[DFT-r2SCAN] Rb2Rh2Cu4P5(001) slab (space group I4/mmm, No. 139): surface energy = 0.40 J/m^2
[DFT-r2SCAN] ScTiAl4(110) slab (space group F-43m, No. 216): E_vac − EF = 4.38 eV